Simulation summary

At the r2SCAN meta-GGA level, an O atom (bonded to 2 In, 1 Ga and 1 Zn; 3.54 Å from the defect) at interstitial H (charge -1; as a hydroxyl; nearest metals Zn at 2.5 Å, Zn at 2.5 Å, Ga at 2.7 Å, In at 2.9 Å and Ga at 3.0 Å) in am-InGaZnO$_{4}$ (remark: such values missed their lab check; a learned potential made the glass; it may ionize in a larger cell; metals trap two of the electrons, and in HSE06 such forms are almost never as stable as charge +1) shows a ¹⁷O quadrupole coupling C_Q (eQV_zz/h) of 1.60 MHz and a quadrupole asymmetry parameter η of 0.55.